When a C atom (in a molecule with no bond to the surface; bonded to 3 H and Si; C-Si 1.86 Å; one of 2 alike) of intact adsorbed SiMe3Cl on Al2O3 (amorphous, 7.2 surface OH per nm²) (coverage 0.90 per nm²) is calculated with r2SCAN ΔSCF on r2SCAN+rVV10 geometries (remark: its lab check passed, but had no case like this; one small patch, and a learned potential made the glass; the surface is metastable, as it has a lower form; at best metastable, as a reacted form is lower), the C 1s binding energy (referenced to the vacuum level of the adsorbate-free surface, calibrated to one measured line) is 289.25 eV.
When a C atom (in C10H9Ru; bonded to H and 2 C, and to Ru of the surface) of reacted RuCp2 (split into C10H9Ru (on Al and Ru) and H (on Ru)) on bare RuAl(110) (coverage 1.00 per nm²) is calculated with PBEsol ΔSCF on r2SCAN+rVV10 geometries (remark: its lab check passed, but had no case like this; other products may be lower), the carbon 1s electron binding energy below the Fermi level after calibration against a single experimental peak is 284.02 eV.
We ran PBEsol ΔSCF on r2SCAN+rVV10 geometries on a C atom (in C5H9O2; bonded to H and 2 C) of reacted acetylacetone (enol) (turned into C5H9O2 (with H from the slab, on Si)) on H/Si(111) (1 ML, one H on each top Si) (coverage 0.87 per nm²) (remark: other products may be lower) and found that its C 1s binding energy (referenced to the vacuum level of the adsorbate-free surface, calibrated to one measured line) is 288.60 eV.
When a C atom (in C12H33HfN4; bonded to 3 H and N; C-N 1.44 Å; one of 3 alike) of reacted Hf(NEtMe)4 (turned into C12H33HfN4 (with H from the slab, on O)) on amorphous SiO2 with 4.1 OH per nm² (coverage 0.69 per nm²) is calculated with PBEsol ΔSCF on r2SCAN+rVV10 geometries (remark: its lab check passed, but had no case like this; one small patch, and a learned potential made the glass; the surface is metastable, as it has a lower form; other products may be lower), the C 1s binding energy (referenced to the vacuum level of the adsorbate-free surface, calibrated to one measured line) is 289.98 eV.
When a C atom (bonded to 3 H and C) of intact adsorbed BuNH2 on amorphous Si3N4 with areal densities of 4.3 × 10¹⁴ NH2/cm² and 4.3 × 10¹⁴ NH/cm² (coverage 0.86 per nm²) is calculated with r2SCAN ΔSCF on r2SCAN+rVV10 geometries (remark: its lab check passed, but had no case like this; one small patch, and a learned potential made the glass; the surface is metastable, as it has a lower form; a bond of the surface opens), the C 1s binding energy (referenced to the vacuum level of the adsorbate-free surface, calibrated to one measured line) is 290.09 eV.
We ran RPBE ΔSCF on r2SCAN+rVV10 geometries on a C atom (bonded to 3 H and C; C-C 1.51 Å) of gaseous 4-methylamino-3-penten-2-one (Hacnac) (isolated molecule) and found that its C 1s ionization potential (IP, relative to vacuum, aligned to one experimental line) is 290.11 eV and its shift in C 1s core ionisation energy relative to carbon attached to 4 H in CH4 gas is -0.73 eV.
We ran RPBE ΔSCF on r2SCAN+rVV10 geometries on a C atom (bonded to 3 H and Si; one of 3 alike) of intact adsorbed SiMe3Cl on pristine ruthenium (0001) substrate (coverage 0.99 per nm²) (remark: its lab check passed, but had no case like this; at best metastable, as a reacted form is lower) and found that its carbon 1s electron binding energy below the Fermi level after calibration against a single experimental peak is 284.25 eV.
When a C atom (in C7H10Pt; bonded to 3 H and Pt) of reacted Pt(MeCp)Me3 (split into C7H10Pt (on Co) and 2 × CH3 (on Co)) on pristine cobalt (0001) substrate (coverage 1.19 per nm²) is calculated with PBEsol ΔSCF on r2SCAN+rVV10 geometries (remark: its lab check passed, but had no case like this; other products may be lower), the carbon 1s electron binding energy below the Fermi level after calibration against a single experimental peak is 283.33 eV.
When a C atom (bonded to 2 H and 2 C; the higher in binding energy of 2 such) of gaseous butanethiol (BuSH) (isolated molecule) is calculated with r2SCAN ΔSCF on r2SCAN+rVV10 geometries, the C 1s ionization potential (IP, relative to vacuum, aligned to one experimental line) is 290.70 eV, the shift in C 1s core ionisation energy relative to carbon attached to 4 H in CH4 gas is -0.15 eV, the C 1s XPS shift due to initial-state effects, relative to C with 4 bonded H neighbors in CH4 vapor is 0.67 eV and the final-state relaxation contribution to the C 1s chemical shift from carbon bonded to 4 hydrogen atoms in the free CH4 molecule is -0.82 eV.
When a C atom (bonded to 3 H and C; one of 3 alike) of gaseous triethylindium (InEt3) (isolated molecule) is calculated with HSE06 ΔSCF on r2SCAN+rVV10 geometries (remark: its lab check passed, but lacked some of these elements), the C 1s ionization potential (IP, relative to vacuum, aligned to one experimental line) is 290.27 eV and the shift in C 1s core ionisation energy relative to carbon attached to 4 H in CH4 gas is -0.57 eV.
When a C atom (bonded to 2 C and O) of intact adsorbed hexafluoroacetylacetone (enol) on hydroxylated monoclinic ZrO2(-111), with 4.5 bridging OH per nm² (coverage 0.75 per nm²) is calculated with PBEsol ΔSCF on r2SCAN+rVV10 geometries (remark: its lab check passed, but had no case like this; at best metastable, as a reacted form is lower; a bond of the surface opens), the C 1s binding energy (referenced to the vacuum level of the adsorbate-free surface, calibrated to one measured line) is 291.87 eV.
When a C atom (bonded to 3 H and In; one of 2 alike) of intact adsorbed InMe3 on pristine molybdenum (110) substrate (coverage 0.89 per nm²) is calculated with PBEsol ΔSCF on r2SCAN+rVV10 geometries (remark: its lab check passed, but had no case like this; partly dissociated, with a bond stretched by over 18%; at best metastable, as a reacted form is lower), the carbon 1s electron binding energy below the Fermi level after calibration against a single experimental peak is 283.06 eV.
When a C atom (bonded to H and 2 C, and to Zn of the surface) of intact adsorbed MgCp2 on bare amorphous InGaZnO4 (coverage 0.86 per nm²) is calculated with HSE06 ΔSCF on r2SCAN+rVV10 geometries (remark: its lab check passed, but had no case like this; one small patch, and a learned potential made the glass; partly dissociated, with a bond stretched by over 18%; at best metastable, as a reacted form is lower), the C 1s binding energy (referenced to the vacuum level of the adsorbate-free surface, calibrated to one measured line) is 289.93 eV.
When a C atom (in C6H16NSi; bonded to H, N and 2 C; one of 2 alike) of reacted SiH3(NiPr2) (split into C6H16NSi (on O) and H (on Hf)) on bare m-HfO2(-111) surface (coverage 0.76 per nm²) is calculated with PBEsol ΔSCF on r2SCAN+rVV10 geometries (remark: its lab check passed, but had no case like this; other products may be lower), the C 1s binding energy (referenced to the vacuum level of the adsorbate-free surface, calibrated to one measured line) is 291.14 eV.
When a C atom (bonded to 3 H and N; one of 4 alike) of intact adsorbed SiH2(NMe2)2 on clean NiSi(010) (Pnma setting, b the shortest axis) (coverage 0.89 per nm²) is calculated with PBEsol ΔSCF on r2SCAN+rVV10 geometries (remark: its lab check passed, but had no case like this; the thin slab distorts; the surface is metastable, as it has a lower form; the hole is probably overscreened in this small cell; a charge-transfer final state, so the main line may lie higher), the carbon 1s electron binding energy below the Fermi level after calibration against a single experimental peak is 286.47 eV.
We ran HSE06 ΔSCF on r2SCAN+rVV10 geometries on a C atom (bonded to 2 O and C) of intact adsorbed acetic acid on bare Si0.5Ge0.5(100), with buckled dimers (p(2×2)) (coverage 0.82 per nm²) (remark: one random arrangement of the alloy; less sure, as electrons probably drifted into a level that the hole pulls down) and found that its C 1s binding energy (referenced to the vacuum level of the adsorbate-free surface, calibrated to one measured line) is 293.89 eV.
We ran RPBE ΔSCF on r2SCAN+rVV10 geometries on a C atom (in C8H13Pt; bonded to 3 H and Pt) of reacted Pt(MeCp)Me3 (split into C8H13Pt (on W) and CH3 (on W)) on pristine tungsten (110) substrate (coverage 0.88 per nm²) (remark: its lab check passed, but had no case like this; other products may be lower) and found that its carbon 1s electron binding energy below the Fermi level after calibration against a single experimental peak is 283.32 eV.
When a C atom (bonded to 3 H and C; C-C 1.53 Å; the 2nd highest in binding energy of 3 such; one of 3 alike) of gaseous N,N'-di-tert-butylacetamidine (HtBu-amd) (isolated molecule) is calculated with HSE06 ΔSCF on r2SCAN+rVV10 geometries, the C 1s ionization potential (IP, relative to vacuum, aligned to one experimental line) is 289.93 eV and the shift in C 1s core ionisation energy relative to carbon attached to 4 H in CH4 gas is -0.91 eV.
When a C atom (bonded to 2 H and 2 C; one of 2 alike) of intact adsorbed Ru(EtCp)2 on bare Ir(111) (coverage 0.98 per nm²) is calculated with r2SCAN ΔSCF on r2SCAN+rVV10 geometries (remark: its lab check passed, but had no case like this; partly dissociated, with a bond stretched by over 18%; at best metastable, as a reacted form is lower; the hole is probably overscreened in this small cell; a charge-transfer final state, so the main line may lie higher), the carbon 1s electron binding energy below the Fermi level after calibration against a single experimental peak is 285.73 eV.
When a C atom (in C9H24HfN3; bonded to 3 H and N; C-N 1.45 Å) of the adsorbed product of the step O-H* + Hf(NEtMe)4 → O-Hf(NEtMe)3* + HNEtMe on (111) facet of In2O3 in the bixbyite structure, hydroxylated to 3.4 bridging OH per nm² (coverage 0.56 per nm²) is calculated with PBEsol ΔSCF on r2SCAN+rVV10 geometries (remark: its lab check passed, but had no case like this; the product may have lower forms), the C 1s binding energy (referenced to the vacuum level of the adsorbate-free surface, calibrated to one measured line) is 289.61 eV.
We ran RPBE ΔSCF on r2SCAN+rVV10 geometries on a C atom (bonded to H, O and 2 C) of intact adsorbed iPrOH on bare, unpassivated (110) NiAl (coverage 1.08 per nm²) (remark: its lab check passed, but had no case like this; the hole is probably overscreened in this small cell) and found that its carbon 1s electron binding energy below the Fermi level after calibration against a single experimental peak is 286.86 eV.
We ran RPBE ΔSCF on r2SCAN+rVV10 geometries on a C atom (bonded to 3 H and N; one of 2 alike) of gaseous N,N-dimethylpropylamine (NMe2Pr) (isolated molecule) and found that its C 1s ionization potential (IP, relative to vacuum, aligned to one experimental line) is 291.07 eV and its shift in C 1s core ionisation energy relative to carbon attached to 4 H in CH4 gas is 0.23 eV.
When a C atom (bonded to H and 2 C; the 2nd highest in binding energy of 3 such; one of 6 alike) of gaseous triphenylbismuth (BiPh3) (isolated molecule) is calculated with PBEsol ΔSCF on r2SCAN+rVV10 geometries (remark: its lab check passed, but lacked some of these elements), the C 1s ionization potential (IP, relative to vacuum, aligned to one experimental line) is 289.98 eV and the shift in C 1s core ionisation energy relative to carbon attached to 4 H in CH4 gas is -0.86 eV.
We ran HSE06 ΔSCF on r2SCAN+rVV10 geometries on a C atom (bonded to H and 2 C; the lower in binding energy of 2 such; one of 2 alike) of gaseous pyridine (isolated molecule) and found that its C 1s ionization potential (IP, relative to vacuum, aligned to one experimental line) is 290.74 eV and its shift in C 1s core ionisation energy relative to carbon attached to 4 H in CH4 gas is -0.10 eV.
We ran r2SCAN ΔSCF on r2SCAN+rVV10 geometries on a C atom (in C2H5; bonded to 3 H and C) of reacted ZnEt2 (split into C2H5Zn (on Ge) and C2H5 (on Ge)) on unpassivated germanium (100) in the p(2×2) tilted-dimer structure (coverage 0.78 per nm²) (remark: its lab check passed, but had no case like this; other products may be lower) and found that its C 1s binding energy (referenced to the vacuum level of the adsorbate-free surface, calibrated to one measured line) is 289.47 eV.
We ran PBEsol ΔSCF on r2SCAN+rVV10 geometries on a C atom (in C5HF6O2; bonded to 3 F and C; C-F 1.31 to 1.42 Å, C-C 1.57 Å) of reacted hexafluoroacetylacetone (enol) (split into C5HF6O2 (on Ga and O) and H (on O)) on bare (010) β-Ga2O3 (coverage 0.73 per nm²) (remark: its lab check passed, but had no case like this; the surface is metastable, as it has a lower form; other products may be lower; less sure, as electrons probably drifted into a level that the hole pulls down) and found that its C 1s binding energy (referenced to the vacuum level of the adsorbate-free surface, calibrated to one measured line) is 297.87 eV.
When a C atom (in C4HF5, which has no bond to the surface; bonded to 2 C and F) of reacted hexafluorobutadiene (split into C4HF5 (with H from the slab, with no bond to the surface) and HF (with H from the slab, with no bond to the surface)) on TiN(111), with a full layer of O in the places of the next N, and H on one O in three (coverage 1.08 per nm²) is calculated with PBEsol ΔSCF on r2SCAN+rVV10 geometries (remark: its lab check passed, but had no case like this; an idealized termination; other products may be lower; a charge-transfer final state, so the main line may lie higher), the carbon 1s electron binding energy below the Fermi level after calibration against a single experimental peak is 287.23 eV.
We ran r2SCAN ΔSCF on r2SCAN+rVV10 geometries on a C atom (in CH3; bonded to 3 H, and to 3 Cu of the surface; one of 2 alike) of reacted InMe3 (split into CH3In (on Cu) and 2 × CH3 (on Cu)) on pristine copper (111) substrate (coverage 1.14 per nm²) (remark: its lab check passed, but had no case like this; other products may be lower) and found that its carbon 1s electron binding energy below the Fermi level after calibration against a single experimental peak is 283.72 eV.
When a C atom (bonded to H and 2 C, and to Rh of the surface; one of 4 alike) of intact adsorbed benzotriazole on pristine rhodium (111) substrate (coverage 1.01 per nm²) is calculated with PBEsol ΔSCF on r2SCAN+rVV10 geometries (remark: its lab check passed, but had no case like this), the carbon 1s electron binding energy below the Fermi level after calibration against a single experimental peak is 284.47 eV.
When a C atom (bonded to 2 H, O and C; one of 4 alike) of gaseous tetraethoxozirconium (Zr(OEt)4) (isolated molecule) is calculated with PBEsol ΔSCF on r2SCAN+rVV10 geometries (remark: its lab check passed, but lacked some of these elements), the C 1s ionization potential (IP, relative to vacuum, aligned to one experimental line) is 291.77 eV and the shift in C 1s core ionisation energy relative to carbon attached to 4 H in CH4 gas is 0.93 eV.